{"compound": "second transition state in the aqueous cleavage of the B-O bond of B(OH)F-OSi(OH)3 (a cluster model of borosilicate glass) by HF with HCl", "system": "3 further explicit waters, etchant at 1 mol/L, its parts already together, associative path; at this point: H transfer", "method": "B3LYP-D4/C-PCM", "B–O distance to the leaving group [angstrom]": 1.515, "imag. freq. (abs. value) [cm^-1]": 381}
{"compound": "non-crystalline In-Ga oxide of metal composition In:Ga = 1:2", "system": "O atom (bonded to 1 In and 2 Ga at 1.84 to 2.22 Å), quenched structure 6, no defects", "method": "DFT (r2SCAN)", "remark": "such values missed their lab check; a learned potential made the glass", "oxygen-17 quadrupolar coupling C_Q [MHz]": 4.66, "EFG asymmetry parameter η": 0.74}
{"compound": "amorphous mixed oxide of indium, gallium and zinc in the atomic proportions 2:1:3", "system": "Zn atom (bonded to 4 O; 2.32 Å from the defect) at interstitial H (charge -1; as a hydroxyl; nearest metals Zn at 2.3 Å, In at 2.5 Å, Zn at 2.6 Å, In at 2.8 Å and In at 2.8 Å)", "method": "DFT (r2SCAN)", "remark": "not checked against measurements; a learned potential made the glass; it may ionize in a larger cell; metals trap two of the electrons, and in HSE06 such forms are almost never as stable as charge +1; without the cell's charged background, about 0.2 eV higher per unit of positive charge; with the core hole its sign may differ", "initial-state contribution to the Zn 1s binding energy shift from the average over Zn atoms in the defect-free film [eV]": 0.39, "initial-state ΔBE(Zn 1s) vs. the same atom without the defect [eV]": 0.13}
{"compound": "amorphous mixed oxide of indium, gallium and zinc in the atomic proportions 5:1:3", "system": "O atom (bonded to 3 In and 1 Zn; 3.13 Å from the defect) at interstitial H (charge -1; as a hydroxyl; nearest metals In at 2.5 Å, In at 2.5 Å, Zn at 2.5 Å, In at 2.6 Å and In at 2.7 Å)", "method": "DFT (r2SCAN)", "remark": "such values missed their lab check; a learned potential made the glass; it may ionize in a larger cell; metals trap two of the electrons, and in HSE06 such forms are almost never as stable as charge +1; includes a lasting rearrangement of the glass", "oxygen-17 quadrupolar coupling C_Q [MHz]": 1.91, "EFG asymmetry parameter η": 0.81}
{"compound": "S-adsorbed Ir(100) (θ = 13.6 S/nm², initially adsorbate-free surface)", "system": "in-plane supercell area: 1.18 nm2", "method": "r²SCAN+rVV10", "remark": "a rebuilt layer, which a real surface needn't reach", "number of broken back bonds per cell": 30}
{"compound": "gas-phase dissociation Si(allyl)(OMe)3⁺ → Si(allyl)(OMe)2⁺ (rearranged) + OCH3", "method": "ωB97M-V//ωB97X-D3(BJ)", "remark": "not checked against measurements", "E_diss at 0 K [eV]": 2.77}
{"compound": "the aqueous oxidation of the Si-Si bond of Si(OH)3-SiH(SiH3)2 (a cluster model of silicon) by HO2⁻", "system": "3 further explicit waters, etchant at 1 mol/L, multistep oxidation", "method": "PBE0-D3(BJ)/SMD//B3LYP-D4", "remark": "this method missed its lab check", "Gibbs free energy barrier at 25 °C (largest rise from the reactants or any preceding minimum) [kJ mol⁻¹]": 43.5, "per-bond log10 TST rate (rate in s⁻¹) for 1 M etchant at T = 25 °C": 5.2}
{"compound": "NiSi", "space_group": "Pnma", "system": "randomly placed Zr atoms on Si sites, 6.2 per 100 lattice sites, or 12% of the Si sites", "method": "DFT (PBEsol)", "remark": "many defects may have changed form on relaxing; a cell changed shape, which a film might not allow", "g(EF), electronic density of states per atom at the Fermi level [states/(eV atom)]": 0.34}
{"compound": "hydroxylated α-Al2O3(0001) surface with 15.3 bridging OH groups per nm²", "system": "band of the O-H stretch of hydrogen-bonded OH bonded to two Al and Hf (the lower in wavenumber of 2 such; one mode per cell) at the reacting site after the step O-H* + Hf(OMe)4 → O-Hf(OMe)3* + MeOH, slab model with a cell area of 1.4 nm²", "method": "rev-vdW-DF2", "remark": "not checked against measurements; the product may have lower forms", "IR intensity per cell with the field normal to the surface [km/mol]": 0.9}
{"compound": "Hf0.5Zr0.5O2 in the tetragonal P42/nmc phase with 9.38% yttrium and 9.38% vanadium substitution on the cation sublattice", "system": "zero stress, one Hf13Zr13Y3V3O64 special quasirandom structure (SQS)", "method": "r²SCAN+rVV10", "remark": "this method missed its lab check; the polar phase is strongly distorted", "relative energy with respect to the ferroelectric Pca2_1 phase [meV per formula unit]": -30.1}
{"compound": "aqueous cleavage of the Sn-O bond of Sn(OH)3-OIn(OH)2(H2O) (a cluster model of an oxide of In, Ga, Zn or Sn, such as IGZO or ITO) by water", "system": "hydrolysis pathway, in pure water, 3 extra water molecules treated explicitly", "method": "r²SCAN-D4/SMD//B3LYP-D4", "remark": "this method missed its lab check; the metal has fewer neighbors than in many solids, so may react far more easily than its film; the metal may hold too few waters; ωB97M-V's barriers on metals are below measured ones; forms with a further bridge, which can be much lower, were left out", "Gibbs free energy barrier at 25 °C (largest rise from the reactants or any preceding minimum) [kJ mol⁻¹]": 44.9, "log10(k_Eyring/s⁻¹) per bond at 25 °C in pure water": 4.9}
{"compound": "amorphous mixed oxide of indium, gallium and zinc in the atomic proportions 1:3:6", "system": "Zn atom (bonded to 4 O; to 5 O without the defect; 2.76 Å from the defect) at interstitial H (charge -1; as a hydroxyl; nearest metals Zn at 2.6 Å, Zn at 2.6 Å, Zn at 2.6 Å, Ga at 2.6 Å and Zn at 2.8 Å)", "method": "DFT (r2SCAN)", "remark": "not checked against measurements; a learned potential made the glass; it may ionize in a larger cell; metals trap two of the electrons, and in HSE06 such forms are almost never as stable as charge +1; includes a lasting rearrangement of the glass; without the cell's charged background, about 0.2 eV higher per unit of positive charge; with the core hole its sign may differ", "initial-state contribution to the Zn 1s binding energy shift from the average over Zn atoms in the defect-free film [eV]": 0.70, "initial-state ΔBE(Zn 1s) vs. the same atom without the defect [eV]": 0.50}
{"compound": "rutile GeO2", "system": "Al–vacancy complex (Al_{Ge}–Vac_{O}), charge 0, spin 1/2, about C2v symmetry, nucleus: Ge with 6 O at 1.86 to 1.93 Å, 3.41 Å from the atom with the most spin", "method": "DD-PBE0 on HSE06 geometries", "remark": "this charge is never the stable one", "⁷³Ge quadrupolar coupling constant [MHz]": 13.8, "net spin within the atom's Voronoi cell [electrons]": 0.020}
{"compound": "amorphous mixed oxide of indium, gallium and zinc in the atomic proportions 3:1:2", "system": "In atom (bonded to 6 O; 3.86 Å from the defect) at an O vacancy holding one H (charge +1; as H on metal; the missing O was bonded to 1 In and 2 Zn; nearest metals Zn at 1.9 Å, Zn at 2.0 Å, In at 2.1 Å, In at 3.3 Å and Ga at 3.4 Å)", "method": "HSE06 on r²SCAN geometries", "remark": "such values missed their lab check, which had only other elements; a learned potential made the glass", "C_Q (e²qQ/h) of ¹¹⁵In [MHz]": -228}
{"compound": "decomposition of chemisorbed or physisorbed HfF4 to surface-bound HfF3 and F on Hf/N-terminated HfN(100)", "method": "RPBE//rev-vdW-DF2", "remark": "this method puts whole depositions too far uphill", "reaction energy with each species adsorbed separately [eV]": 0.20}
{"compound": "bare (010) β-Ga2O3", "system": "F atom (in F3Si; bonded to Si; one of 2 alike) of reacted SiF4 (split into F3Si (on Ga and O) and F (on Ga)), coverage = 0.73/nm2", "method": "PBEsol ΔSCF on r²SCAN+rVV10 geometries", "remark": "not checked against measurements; the surface is metastable, as it has a lower form; other products may be lower", "F 1s BE shift (reference: F attached to Si in SiF4 vapor) [eV]": -1.28}
{"compound": "monoclinic HfO2", "space_group": "P21/c", "system": "Rh on Hf's site, charge +2, spin 3/2, about C1 symmetry, nucleus: O with 1 Rh at 2.13 Å and 3 Hf at 2.20 to 2.45 Å, 2.13 Å from the atom with the most spin", "method": "r²SCAN on HSE06 geometries", "remark": "a lower, rearranged state exists", "¹⁷O CQ [MHz]": -4.28, "net spin within the atom's Voronoi cell [electrons]": 0.064}
{"compound": "AlN", "space_group": "P63mc", "system": "ordered alloy with O on 1 of 8 N sites, wurtzite, charge-neutral Al8N7O supercell, space group P1, uniaxial tension along [0001], other stresses relaxed", "method": "DFT (r2SCAN)", "remark": "the cell distorts with no load, and only one orientation of that was followed; a metastable form, as the cell has a lower one with no load", "strain energy at 1% tensile strain [meV atom⁻¹]": 1.1, "strain energy at 2.5% tensile strain [meV atom⁻¹]": 6.9, "strain energy at 5% tensile strain [meV atom⁻¹]": 27.8, "strain energy at 7.5% tensile strain [meV atom⁻¹]": 61.7, "strain energy at 10% tensile strain [meV atom⁻¹]": 107.1, "strain energy at 12.5% tensile strain [meV atom⁻¹]": 161.0}
{"compound": "amorphous In-Ga oxide (In:Ga = 2:1)", "system": "O atom (bonded to 3 In and 1 Ga; 3.45 Å from the defect) at an O vacancy (charge +2; the missing O was bonded to 4 In; nearest metals In at 2.1 Å, In at 2.2 Å, In at 2.4 Å, In at 2.7 Å and In at 3.2 Å)", "method": "DFT (r2SCAN)", "remark": "not checked against measurements; a learned potential made the glass; without the cell's charged background, about 0.2 eV higher per unit of positive charge; with the core hole its sign may differ", "initial-state contribution to the O 1s binding energy shift from the average over O atoms in the defect-free film [eV]": -0.05, "initial-state ΔBE(O 1s) vs. the same atom without the defect [eV]": -0.39}
{"compound": "(0001) surface of β-Si3N4 bearing 6.0 OH and 6.0 NH per square nanometer", "system": "band of the Si-O stretch of OH bonded to Si (the higher in wavenumber of 2 such; one mode per cell), slab model with a cell area of 1.5 nm²", "method": "DFT (PBEsol)", "remark": "not checked against measurements", "IR intensity per cell with the field normal to the surface [km/mol]": 260}
{"compound": "CH2C(C)CH2* → CH2C(C)CH* + H* on D0₂₃-ZrAl3(110), Al-terminated", "method": "rev-vdW-DF2", "r(C···H) of the scissile bond in the transition structure [angstrom]": 1.54, "modulus of the imaginary harmonic frequency of the transition structure on a rigid slab [cm^-1]": 769, "transition-state net Bader charge of the adsorbate [e]": -3.64, "ΔE_ZPE‡ for the forward reaction [eV]": -0.15}
{"compound": "hydroxylated monoclinic ZrO2 (-111) facet with 4.5 μ-OH groups per nm²", "system": "C atom (bonded to 2 H and 2 C) of intact adsorbed EtCOOH, coverage = 0.75/nm2", "method": "PBEsol ΔSCF on r²SCAN+rVV10 geometries", "remark": "not checked against measurements; at best metastable, as a reacted form is lower; a bond of the surface opens", "core-level C 1s binding-energy shift (relative to C bonded to 2 H and 2 C in gaseous EtCOOH) [eV]": -1.25}
{"compound": "Si(100)-(2×1), with one H on each dimer atom", "system": "band of the C-C stretch of CH bonded to two C (mixed with the Si-C stretch of C bonded to two C and Si; bend of CH bonded to two C; the 4th highest in wavenumber of 4 such; one mode per cell) at the reacting site after the step Si-H* + SiPh(OMe)3 → Si-SiPh(OMe)2* + MeOH, 1.2 nm² cell", "method": "DFT (PBEsol)", "remark": "not checked against measurements; the product may have lower forms; rough, from few k-points", "sum of the two in-plane components of the infrared intensity per cell [km/mol]": 49}
{"compound": "one Sr atom on free-standing monolayer 1T-PtSe2 with one Pt vacancy", "method": "rev-vdW-DF2 on r²SCAN+rVV10 geometries", "remark": "not checked against measurements; the atom pulls one of the sheet's from its place; a trap on the path costs more to leave; from below, a trap on the path costs more to leave; leaving the opening costs more", "Ea for penetration of the sheet from above, from the landing site [eV]": 0.91, "Eb(bottom→top) through the sheet, referenced to the landing site [eV]": 0.79}
{"compound": "adsorbate-free Au(111) surface", "system": "ordered monolayer of the phosphonic acid C10H6F17O3P (R-PO(OH)2 → RPO3* + H2, R = 1H,1H,2H,2H-perfluorodecyl), coverage 3.43 molecules nm⁻², 1 per surface cell", "method": "rev-vdW-DF2", "remark": "not checked against measurements; without the herringbone reconstruction", "per-molecule reaction energy ΔEr (from the uncoated surface and gaseous reactant, ΔEr < 0 favorable) [eV]": 0.52, "area-normalised energy of reaction between the uncoated substrate and the vapour (negative when exothermic) [eV/nm²]": 1.8, "surface work function prior to functionalisation [eV]": 5.47}
{"compound": "α-cristobalite SiO2(101) with 4.9 single silanols per nm²", "system": "band of the skeletal bend at CH bonded to two C and Hf (the lower in wavenumber of 2 such; 2 modes per cell) at the reacting site after the step O-Hf(C5H5)(NMe2)(OH)* + H2O → O-Hf(C5H5)(OH)2* + HNMe2 (earlier: HfCp(NMe2)3 binds at O-H and loses NMe2 as HNMe2, then H2O replaces the grafted group's NMe2 with OH, releasing HNMe2), 1.6 nm² cell", "method": "r²SCAN+rVV10", "remark": "the product may have lower forms", "relative contribution of the named vibration to the band [%]": 78}
{"compound": "amorphous In-Zn oxide (In:Zn = 1:2)", "system": "O atom (bonded to 2 In and 2 Zn; 2.87 Å from the defect) at an O vacancy holding one H (charge +1; as H on metal; the missing O was bonded to 4 Zn; nearest metals Zn at 1.9 Å, Zn at 1.9 Å, Zn at 2.4 Å, Zn at 3.1 Å and Zn at 3.2 Å)", "method": "DFT (r2SCAN)", "remark": "such values missed their lab check; a learned potential made the glass", "oxygen-17 quadrupolar coupling C_Q [MHz]": -2.09, "EFG asymmetry parameter η": 0.59}
{"compound": "bare Co(0001) slab", "system": "surface Co atom (bonded to 9 Co, and to C and O of the adsorbate; 0.1 Å above the adsorbate-free surface's top heavy atom) beside intact adsorbed butanal, coverage = 1.19/nm2", "method": "r²SCAN ΔSCF on r²SCAN+rVV10 geometries", "remark": "its lab check passed, but had no case like this; about the mean of a spin-split line", "ΔEB(Co 2p3/2) relative to the substrate line [eV]": 0.01, "initial-state component of the Co 2p3/2 binding energy shift with respect to the substrate line [eV]": -0.15, "Co 2p3/2 final-state shift vs. the substrate line [eV]": 0.16}
{"compound": "zinc-blende GaP", "space_group": "F-43m", "system": "N on P's site next to Te on P's site, charge +1, atom: N with 4 Ga at 2.01 to 2.07 Å, part of the defect", "method": "DFT (r2SCAN)", "ground-state Bader charge of N [e]": -1.35}
{"compound": "V_O complex with 2 N replacing 2 neighboring O, near the a-HfO2/a-In2O3 interface", "system": "1.0 Å deep in a-HfO2, measured from interface 1", "method": "DFT (r2SCAN)", "remark": "one site in one model; shallow levels aren't counted; involves a charge at which two N have bonded as N2 or its anion; the defect moves or rebonds away from this site; its depth differs with its charge", "most stable charge state over the full EF range of the a-In2O3 bandgap [e]": 6}
{"compound": "the reaction SiH2I2* → SiHI2* + H* on Si-terminated tetragonal MoSi2(112) precovered with 4.0 PF3 per nm²", "system": "1.24 nm² cell", "method": "optB88-vdW//rev-vdW-DF2", "remark": "the same calculation in rev-vdW-DF2 missed its lab check on clean surfaces' barriers; the surface itself rearranges; the layer rearranges into a lower form than its reference; an adsorbed state may be short-lived; the layer has a lower arrangement that the search missed; the search may have missed a lower arrangement of the layer; only an estimate, as no saddle converged", "reverse barrier referenced to the products adsorbed separately [eV]": 2.37}
{"compound": "gaseous Sc(Me-amd)CpCl", "system": "Me-amd: N,N'-dimethylacetamidinate", "method": "ωB97X-D3(BJ)", "μ [D]": 5.25}